Simulation summary

Sn in Al18Ga28In2N48 was studied in VASP (PBEsol, Makov-Payne), where its (+/−) depth equals -0.555 eV, its correlation energy U equals 1.18 eV and its optical ionisation energy equals 0.684 eV.